DFT-HSE06 predicts that TlCuF3 (space group I4/mcm) has a calculated band gap of 3.66 eV.